Computed values

ωB97X-D3(BJ) predicts that gaseous ZnEt2(py)⁻ (doublet, anion of: diethyl(pyridine)zinc) has a ZPE correction of 5.844 eV. ωB97X-D3(BJ) predicts that gaseous NbI4⁻ (triplet, anion of: niobium tetraiodide) has a ZPE correction of 0.069 eV, a harmonic wavenumber of the lowest-frequency vibration of 32 1/cm and a highest ν_harm of 249 1/cm. ωB97X-D3(BJ) predicts that gaseous La(SH)3⁻ (doublet, anion of: tris(sulfanyl)lanthanum) has a ZPE correction of 0.657 eV, a harmonic wavenumber of the lowest-frequency vibration of 45 1/cm and a highest ν_harm of 2716 1/cm. ωB97X-D3(BJ) gives gaseous Nb(NMe2)2⁺ (triplet, cation of: bis(dimethylamido)niobium) a ZPE correction of 4.482 eV. ωB97X-D3(BJ) gives gaseous GeFBr⁺ (doublet, cation of: bromofluorogermylene) a ZPE correction of 0.078 eV. ωB97X-D3(BJ) gives gaseous TaF4(NHtBu) (name: (tert-butylamido)tetrafluorotantalum) a ZPE correction of 4.026 eV. ωB97X-D3(BJ) predicts that gaseous HfCl4(NH3)⁻ (doublet, anion of: amminetetrachlorohafnium) has a ZPE correction of 1.156 eV. ωB97X-D3(BJ) predicts that gaseous SiF(OMe)3⁺ (doublet, cation of: fluorotrimethoxysilane) has a ZPE correction of 3.521 eV. ωB97X-D3(BJ) predicts that gaseous Ni(CO)(PH3) (name: carbonyl(phosphine)nickel) has a ZPE correction of 0.950 eV, a harmonic wavenumber of the lowest-frequency vibration of 25 1/cm and a highest ν_harm of 2495 1/cm. ωB97X-D3(BJ) predicts that gaseous H2CS⁺ (doublet, cation of: thioformaldehyde) has a ZPE correction of 0.653 eV. ωB97X-D3(BJ) predicts that gaseous SbF4⁺ (singlet, cation of: antimony tetrafluoride) has a ZPE correction of 0.252 eV, a harmonic wavenumber of the lowest-frequency vibration of 160 1/cm and a highest ν_harm of 794 1/cm. ωB97X-D3(BJ) predicts that gaseous YI⁺ (doublet, cation of: yttrium monoiodide) has a ZPE correction of 0.018 eV and a vibrational constant ω_e of 288 1/cm. ωB97X-D3(BJ) predicts that gaseous HfCp(OH)3 (name: (cyclopentadienyl)trihydroxohafnium) has a ZPE correction of 3.298 eV. ωB97X-D3(BJ) predicts that gaseous Bi(SiH3)3⁻ (doublet, anion of: tris(silyl)bismuth) has a ZPE correction of 1.931 eV. ωB97X-D3(BJ) predicts that gaseous Ir(Me-amd)(CO)⁻ (doublet, rearranged, anion of: carbonyl(N,N'-dimethylacetamidinato)iridium) has a ZPE correction of 3.777 eV. ωB97X-D3(BJ) gives gaseous BEt2Cl⁻ (doublet, anion of: chlorodiethylborane) (remark: the ion is at best metastable) a ZPE correction of 3.663 eV. ωB97X-D3(BJ) gives gaseous ZnCpCl⁺ (doublet, rearranged, cation of: chloro(cyclopentadienyl)zinc) a ZPE correction of 2.287 eV. ωB97X-D3(BJ) predicts that gaseous PbMe (name: methyllead) has a ZPE correction of 0.918 eV, a harmonic wavenumber of the lowest-frequency vibration of 442 1/cm and a highest ν_harm of 3143 1/cm. ωB97X-D3(BJ) gives gaseous GeCl3(OCH2CF3)⁺ (doublet, cation of: trichloro(2,2,2-trifluoroethoxy)germane) a ZPE correction of 1.374 eV. ωB97X-D3(BJ) gives gaseous TiF4(NH3)⁻ (doublet, anion of: amminetetrafluorotitanium) a ZPE correction of 1.221 eV. ωB97X-D3(BJ) predicts that gaseous MoO2F⁻ (singlet, anion of: fluorodioxomolybdenum) has a ZPE correction of 0.193 eV. ωB97X-D3(BJ) gives gaseous ZrCl3Br⁺ (doublet, cation of: bromotrichlorozirconium) a ZPE correction of 0.124 eV, a harmonic wavenumber of the lowest-frequency vibration of 52 1/cm and a highest ν_harm of 493 1/cm. ωB97X-D3(BJ) predicts that gaseous Rh(O)H2 (name: dihydridooxorhodium) has a ZPE correction of 0.441 eV. ωB97X-D3(BJ) predicts that gaseous [(InH3)2]⁻ (doublet, rearranged, anion of: indium trihydride dimer) has a ZPE correction of 0.930 eV, a harmonic wavenumber of the lowest-frequency vibration of 95 1/cm and a highest ν_harm of 1729 1/cm. ωB97X-D3(BJ) gives gaseous Hf(NH2)4 (name: tetraamidohafnium) a ZPE correction of 2.647 eV. ωB97X-D3(BJ) predicts that gaseous Co(O)H2⁻ (triplet, anion of: dihydridooxocobalt) (remark: a ground state's spin is unsure) has a ZPE correction of 0.346 eV. ωB97X-D3(BJ) predicts that gaseous Ir(EtCp)(CO)2 (name: dicarbonyl(ethylcyclopentadienyl)iridium) has a ZPE correction of 4.336 eV. ωB97X-D3(BJ) predicts that gaseous Mn(CO)2⁺ (quintet, cation of: dicarbonylmanganese) has a ZPE correction of 0.407 eV, a harmonic wavenumber of the lowest-frequency vibration of 54 1/cm and a highest ν_harm of 2309 1/cm. ωB97X-D3(BJ) gives gaseous ZrF(NH2) (name: amidofluorozirconium) (remark: a ground state's spin is unsure) a ZPE correction of 0.695 eV, a harmonic wavenumber of the lowest-frequency vibration of 133 1/cm and a highest ν_harm of 3635 1/cm. ωB97X-D3(BJ) gives gaseous InFI (name: fluoroiodoindium) a ZPE correction of 0.053 eV. ωB97X-D3(BJ) predicts that gaseous ReO3Me⁻ (doublet, anion of: methyltrioxorhenium) has a ZPE correction of 1.208 eV, a harmonic wavenumber of the lowest-frequency vibration of 86 1/cm and a highest ν_harm of 3135 1/cm. ωB97X-D3(BJ) gives gaseous ZrCpF2⁺ (singlet, cation of: (cyclopentadienyl)difluorozirconium) a ZPE correction of 2.429 eV.